Computed values

r²SCAN+U gives Rb2PuO4 (#139) a d_NN(Pu–O) of 1.88 angstrom and a d_NN(Rb–O) of 2.93 angstrom.

r²SCAN gives Y2ZrIn (#123) a d_NN(Y–In) of 3.26 angstrom and a d_NN(Y–Zr) of 3.37 angstrom.